First-principles data

* Na6SbBi(11-20) surface (space group P-6m2, no. 187), slab thickness = 10.7 Å: DFT (LDA) (remark: doubtful: it includes the strain energy of another functional's geometry) surface energy σ 0.4 J/m2
* Sr2ZrTiO6 (space group I4/m), (100) surface, 11.1 Å film: DFT (LDA) surface energy σ 1.3 J/m2
* CoFeTe2(100) surface (space group Imm2, no. 44), slab thickness = 9.8 Å: SevenNet-l3i5 (machine-learned potential) surface energy σ 0.5 J/m2
* Ru2PSb(100) surface (space group Pmn2_1, no. 31), slab thickness = 9.4 Å: DFT (r2SCAN) (remark: doubtful: it includes the strain energy of another functional's geometry) surface energy σ 1.2 J/m2
* TlKBr2(11-20) surface (space group P-3m1, no. 164), slab thickness = 9.0 Å: DFT-PBE (remark: doubtful: it includes the strain energy of another functional's geometry) surface energy σ 0.2 J/m2
* MoTiGe2Si2(100) surface (space group C2, no. 5), slab thickness = 6.3 Å: DFT (r2SCAN) (remark: doubtful: it includes the strain energy of another functional's geometry) surface energy σ 1.7 J/m2
* ZrTiO4 (space group Pc), (010) surface, 15.0 Å film: MACE-MPA-0 (machine-learned potential) surface energy σ 1.2 J/m2
* Co2PtAl (space group I4/mmm), (100) surface, 3.6 Å film: EAM (force field) surface energy σ 2.0 J/m2
* elemental bismuth-I(0001) surface, slab thickness = 15.5 Å: DFT (LDA) (remark: doubtful: it includes the strain energy of another functional's geometry) surface energy σ 0.3 J/m2 [observed: Bi (phase not stated): mean surface energy = 0.55 J/m² (523 K, approximate value)]
* TiGeSi(001) surface (space group C2/c, no. 15), slab thickness = 6.5 Å: SevenNet-l3i5 (machine-learned potential) surface energy σ 1.5 J/m2
* lead monosulfide (PbS) (space group P6_3mc, no. 186), (11-20) slab, slab thickness = 4.1 Å: DFT (r2SCAN) surface energy σ 0.2 J/m2
* wolframite-type scandium orthotantalate(001) surface, slab thickness = 5.1 Å: DFT-PBEsol surface energy σ 1.4 J/m2